Computed values

rhombohedral Ni3Ag3Sn2 (space group No. 160), at a pressure of 20 GPa; vdW-DF-C09; calculated band gap 0.0 eV
LuGaO3 (space group P63/mmc), +2.25% shear strain between [0001] and [11-20]; LAK; hole mass (harmonic mean over directions) 1.221 m_e; energy relative to the unstrained cell 2.075 meV/atom; shear stress 2.521 GPa
monoclinic NbWN2Br2 (space group No. 8); PBE+D3(BJ); volume 16 Å³ per atom
monoclinic ordered K0.5Li0.5NbO3 (space group No. 5), (001) in-plane biaxial strain of +2.4%; DFT (PBEsol) (remark: doubtful); hole mass (harmonic mean over directions) 1.918 m_e